crystal & symmetry & system & method & result \\
\hline
SnTe & Pnma & - & r²SCAN+rVV10 & one-dimensional rms displacement of Sn atoms at 298 K 0.146 Å; one-dimensional rms displacement of Te atoms at 298 K 0.130 Å \\
Cs$_2$CuMnCl$_6$ & P4/nmm & T = 300 K & r²SCAN+U+rVV10 & frequency below which phonons contribute 50% of κ$_L$ in 100 nm grains 44 cm-1; frequency below which phonons contribute 90% of κ$_L$ in 100 nm grains 111 cm-1 \\